Ti₂NbGe₆, (001) slab, ~14 Å thick ({0001} of the parent hexagonal lattice); DFT (PBEsol); density of electronic states g(E) within roughly 0.2 eV on either side of the Fermi level 0.704 states/eV per atom
LaCoNiAs₂, (100) slab, around 8 angstroms thick, outermost lanthanum swapped out for cerium; BLYP+U+SOC; density of electronic states g(E) within roughly 0.2 eV on either side of the Fermi level 1.371 states/eV per atom; maximum local spin moment 0.632 μ_B; highest atom-resolved orbital moment mL in absolute value 0.572 μ_B
ScPdIn₂ (110) surface (#12), 6.7 Å thick film; DFT (PBEsol) (remark: doubtful); density of electronic states g(E) within roughly 0.2 eV on either side of the Fermi level 0.835 states/eV per atom
WTiSi₂C₄ (112̄0) surface (#156), 7.9 Å thick film; HSE06 hybrid DFT; density of electronic states g(E) within roughly 0.2 eV on either side of the Fermi level 0.216 states/eV per atom
AuZn₂Ga, (110) slab, around 7 angstroms thick, outermost gold swapped out for nickel; DFT (PBEsol) (remark: doubtful); density of electronic states g(E) within roughly 0.2 eV on either side of the Fermi level 0.457 states/eV per atom
Pd₅BiSe₂ (#139), atomically thin sheet, 1 monolayer; r²SCAN+SOC; density of electronic states g(E) within roughly 0.2 eV on either side of the Fermi level 0.549 states/eV per atom
Y3PSb2 (I4/mmm), (100) surface, 8.4 Å film; r2SCAN meta-GGA; density of electronic states g(E) within roughly 0.2 eV on either side of the Fermi level 0.196 states/eV per atom
NiCuSn₂ (101̄0) surface (#164), 13.9 Å thick film; DFT (PBEsol); density of electronic states g(E) within roughly 0.2 eV on either side of the Fermi level 0.484 states/eV per atom
TiCo₂Al₃ (110) surface (#123), 4.0 Å thick film; HSE06 hybrid DFT; density of electronic states g(E) within roughly 0.2 eV on either side of the Fermi level 0.252 states/eV per atom; maximum local spin moment 1.734 μ_B
MoFe₄ (#87); r²SCAN+rVV10 (remark: doubtful); density of electronic states g(E) within roughly 0.2 eV on either side of the Fermi level 0.528 states/eV per atom; spin polarisation in the vicinity of the Fermi level 8.17 %; maximum local spin moment 2.575 μ_B
Y3Ni2CuAl3 (P-62m), (10-10) surface, 6.0 Å film; DFT (PBEsol); density of electronic states g(E) within roughly 0.2 eV on either side of the Fermi level 0.728 states/eV per atom
Nb₄Ru₅Ir (001) surface (#2), 12.2 Å thick film; HSE06 hybrid DFT; density of electronic states g(E) within roughly 0.2 eV on either side of the Fermi level 0.484 states/eV per atom
Sc₅As₄S (110) surface (#87), 12.0 Å thick film; DFT-LDA; density of electronic states g(E) within roughly 0.2 eV on either side of the Fermi level 0.230 states/eV per atom
IrCoPtAl (#99); HISS; density of electronic states g(E) within roughly 0.2 eV on either side of the Fermi level 0.249 states/eV per atom; spin polarisation in the vicinity of the Fermi level -9.23 %; maximum local spin moment 2.455 μ_B
BaMoSbO6 (P312), (11-20) surface, 5.4 Å film; r2SCAN meta-GGA (remark: doubtful); density of electronic states g(E) within roughly 0.2 eV on either side of the Fermi level 0.077 states/eV per atom
TiCoNi₂Al₂, (010) slab, thickness ≈ 12 Å, indices referred to the ordered cell, Ge substituted for the outermost Al; DFT (PBEsol); density of electronic states g(E) within roughly 0.2 eV on either side of the Fermi level 0.669 states/eV per atom